Calculated properties

We ran MACE-MPA-0 (machine-learned potential) on neutral Ti on the Co site (TiCo) in CoTi₂ in I4/mcm, No. 140 (Co-rich case, periodic cell with 24 atoms) and found that its defect formation enthalpy ΔH_f is 2.25 eV.

We ran PBEsol on a neutral Pd-on-Ge antisite (site 1 of 3) in La2Pd3TiGe4 in P-4m2 (30-atom cell, from the pure elements) and found that its defect formation enthalpy ΔH_f is 0.68 eV.

We ran r2SCAN+D4 on a neutral Cs vacancy defect (VCs) (14-fold site) in Bi₂Cs₅Cu in R3̄m, No. 166 (vs. pure elements, 32 atoms/cell) and found that its defect formation enthalpy ΔH_f is 0.76 eV.

When a neutral Mo vacancy defect (VMo) in Mo₃Ni in Pm3̄n, No. 223 (Mo-rich case, periodic cell with 32 atoms) is calculated with HSE06 (remark: doubtful: it includes the strain energy of another functional's geometry), the defect formation enthalpy ΔH_f is 2.96 eV.

We ran PBEsol on a neutral Ti vacancy defect (VTi) (next to 3 Cu, 6 Ga and 4 Ti) in CuGa₃Ti₃ in C2/m, No. 12 (vs. pure elements, 42 atoms/cell) and found that its defect formation enthalpy ΔH_f is 2.24 eV.

We ran optPBE-vdW on a neutral Cu vacancy defect (VCu) (site 2 of 4) in AuCu₇Sn₈ in P3̄m1, No. 164 (vs. pure elements, 48 atoms/cell) (remark: doubtful: it includes the strain energy of another functional's geometry) and found that its defect formation enthalpy ΔH_f is 0.16 eV.

When a neutral Cu vacancy defect (VCu) (next to 3 Al and 8 Cu) in Al₃Cu₇Ru₂ in P3m1, No. 156 (vs. pure elements, 36 atoms/cell) is calculated with r2SCAN+SOC, the defect formation enthalpy ΔH_f is 0.45 eV.

When neutral La on the K site (LaK) (site 1 of 2) in I₆K₂LaRb in R3, No. 146 (vs. pure elements, 30 atoms/cell) is calculated with HSE06 (remark: doubtful: it includes the strain energy of another functional's geometry), the defect formation enthalpy ΔH_f is 1.77 eV.

We ran PET-OMAD-S (machine-learned potential) on a neutral Al vacancy defect (VAl) (site 2 of 4) in ordered Sr₀.₇₅Ca₀.₂₅Al₂ in Cm, No. 8 (vs. pure elements, 36 atoms/cell) and found that its defect formation enthalpy ΔH_f is 1.27 eV.

We ran r2SCAN+D3(BJ)-ATM on a neutral Ti vacancy defect (VTi) (next to 2 Al, 2 Mo and 8 Ti) in Al₃MoTi₄ in Cm, No. 8 (vs. pure elements, 32 atoms/cell) and found that its defect formation enthalpy ΔH_f is 2.75 eV.

We ran PET-OMat-S (machine-learned potential) on a neutral C vacancy defect (VC) in Ag₃C₆CdKN₆ in P312, No. 149 (vs. pure elements, 34 atoms/cell) and found that its defect formation enthalpy ΔH_f is 3.63 eV.

When a neutral Sb vacancy defect (VSb) (next to 3 Al and 1 Ga) in AlGa₂Sb₃ in P6₃mc, No. 186 (vs. pure elements, 36 atoms/cell) is calculated with r²SCAN, the defect formation enthalpy ΔH_f is 3.79 eV.

We ran SCAN+rVV10 on a neutral H vacancy defect (VH) in phosphonium bromide (PH₄Br) in P4/nmm, No. 129 (vs. pure elements, 48 atoms/cell) (remark: doubtful: it includes the strain energy of another functional's geometry) and found that its defect formation enthalpy ΔH_f is 1.61 eV.

We ran PET-OMat-S (machine-learned potential) on a neutral As vacancy defect (VAs) (site 4 of 4) in As₄Ga₄InN in Cm, No. 8 (vs. pure elements, 30 atoms/cell) and found that its defect formation enthalpy ΔH_f is 1.95 eV.

When a neutral O vacancy defect (VO) (site 3 of 8) in BiO₄Te in Cc, No. 9 (vs. pure elements, 24 atoms/cell) is calculated with SevenNet-0 (machine-learned potential), the defect formation enthalpy ΔH_f is 1.72 eV.

When a neutral Zr vacancy defect (VZr) in zirconium monogermanide (ZrGe) in Cmcm, No. 63 (Zr-rich case, periodic cell with 24 atoms) is calculated with MACE-MPA-0 (machine-learned potential), the defect formation enthalpy ΔH_f is 2.85 eV.

When a neutral Ti vacancy defect (VTi) in BiPdTi₆ in Pm3̄, No. 200 (vs. pure elements, 32 atoms/cell) is calculated with r²SCAN, the defect formation enthalpy ΔH_f is 2.20 eV.

We ran PBEsol on a neutral Hf vacancy defect (VHf) in BiHf₂InPt₂ in I4̄2d, No. 122 (vs. pure elements, 24 atoms/cell) and found that its defect formation enthalpy ΔH_f is 3.56 eV.

We ran HSE06 on a neutral Te vacancy defect (VTe) (3-fold site) in a sheet of SeTe₂ (Se-rich case, periodic cell with 48 atoms) (remark: doubtful: the cells may differ in a second way, such as a distortion that only some of them made, so their differences needn't come from the stated change) and found that its defect formation enthalpy ΔH_f is 0.30 eV.

We ran r²SCAN on a neutral Ga vacancy defect (VGa) in GaLaNi in P6₃/mmc, No. 194 (vs. pure elements, 24 atoms/cell) and found that its defect formation enthalpy ΔH_f is 1.81 eV.

When a neutral Se vacancy defect (VSe) (site 3 of 6) in ordered Cd₀.₆₂₅Hg₀.₃₇₅Se₀.₇₅Te₀.₂₅ in P1, No. 1 (vs. pure elements, 32 atoms/cell) is calculated with r²SCAN, the defect formation enthalpy ΔH_f is 2.95 eV.

We ran PBEsol on a neutral O vacancy defect (VO) (3-fold site) in caesium zirconate (Cs₂ZrO₃) in Cmcm, No. 63 (vs. pure elements, 36 atoms/cell) and found that its defect formation enthalpy ΔH_f is 5.68 eV.

We ran AM05 on a neutral Sc vacancy defect (VSc) in AuO₃Sc in Cmmm, No. 65 (vs. pure elements, 30 atoms/cell) (remark: doubtful: it includes the strain energy of another functional's geometry) and found that its defect formation enthalpy ΔH_f is 12.58 eV.

When a neutral interstitial H atom (Hᵢ) in FeO₆PbSr₂ in P2₁/c, No. 14 (vs. pure elements, 40 atoms/cell) is calculated with PBEsol (remark: not the ground state; doubtful), the defect formation enthalpy ΔH_f is -0.64 eV.

We ran PBEsol on a neutral Ru vacancy defect (VRu) in Al₆Co₂Rh₃Ru in P4/mmm, No. 123 (vs. pure elements, 48 atoms/cell) (remark: doubtful) and found that its defect formation enthalpy ΔH_f is 1.39 eV.

When neutral Pd on the Cu site (PdCu) in Cu₄LaPd₈ in C2/m, No. 12 (vs. pure elements, 26 atoms/cell) is calculated with HSE06 (remark: doubtful: it includes the strain energy of another functional's geometry), the defect formation enthalpy ΔH_f is 0.35 eV.

We ran revTPSS on a neutral Mg vacancy defect (VMg) (10-fold site) in Au₂InMg₄ in R3̄m, No. 166 (vs. pure elements, 28 atoms/cell) (remark: doubtful: it includes the strain energy of another functional's geometry) and found that its defect formation enthalpy ΔH_f is 0.75 eV.

We ran N12 on a neutral Sn vacancy defect (VSn) (site 2 of 2) in GaPd₉Sn₂ in I4mm, No. 107 (vs. pure elements, 24 atoms/cell) (remark: doubtful: it includes the strain energy of another functional's geometry) and found that its defect formation enthalpy ΔH_f is 3.84 eV.

When a neutral W vacancy defect (VW) (site 3 of 3) in Mo₂TaW₅ in Pbam, No. 55 (vs. pure elements, 32 atoms/cell) is calculated with WC (remark: doubtful: it includes the strain energy of another functional's geometry), the defect formation enthalpy ΔH_f is 3.89 eV.

When a neutral Y vacancy defect (VY) in GeMnY in Pnma, No. 62 (vs. pure elements, 24 atoms/cell) is calculated with r2SCAN+rVV10 (remark: doubtful: it includes the strain energy of another functional's geometry), the defect formation enthalpy ΔH_f is 3.26 eV.

When a neutral Ca interstitial in Ca3IrSn3 in P-1 (28-atom cell, from the pure elements) is calculated with PBEsol, the defect formation enthalpy ΔH_f is 1.03 eV.

When the neutral Rb self-interstitial (Rbᵢ) in β-silyl rubidium (vs. pure elements, 30 atoms/cell) is calculated with PET-OMat-S (machine-learned potential), the defect formation enthalpy ΔH_f is 1.00 eV.